Formula & System & Functional & Remark & Result \\
\hline
a-SiO$_2$ (4.1 OH/nm²) & reaction SiMe3(NHSiMe3) → hmds* + H* (by N-H scission, opening one of the surface's Si-O bonds; SiMe3(NHSiMe3) = hexamethyldisilazane), supercell area of 1.45 nm² & rev-vdW-DF2//r2SCAN+rVV10 & r2SCAN+rVV10 missed its lab check on barriers; one patch of a glass that a learned potential made; the slab has a lower form & transition-state energy (relative to the separated reactants) 0.12 eV \\
Ge-doped m-Hf$_{0.5}$Zr$_{0.5}$O$_2$ (P21/c), 3.12 cat% Ge & no applied stress, one SQS realization with cell contents Zr$_{16}$Hf$_{15}$GeO$_{64}$ & HSE06 & not checked against measurements & mean optical permittivity 4.38 \\
a-InGaO (In:Ga = 3:1) & O atom (bonded to 2 In and 1 Ga at 1.84 to 2.10 Å), non-defective cell, melt-quench realization 2 & HSE06 on r2SCAN geometries & such values missed their lab check; a learned potential made the glass & quadrupole coupling C_Q of ¹⁷O 5.54 MHz \\
pristine W(110) & tetrakis(dimethylamido)zirconium adsorbed on a full inhibitor layer of (dimethylamino)trimethylsilane (bound by SiMe3(NMe2) → SiC5H14N* + ½ H2; 2.0 per nm²), supercell area of 1.48 nm² & transition-state theory on optB88-vdW//r2SCAN+rVV10 & not checked against measurements; with estimated vibrations & log10 of the rate constant of molecular desorption in s⁻¹ (150 °C) 9.6; log10 of the rate constant of molecular desorption in s⁻¹ (250 °C) 11.4; log10 of the rate constant of molecular desorption in s⁻¹ (350 °C) 12.6 \\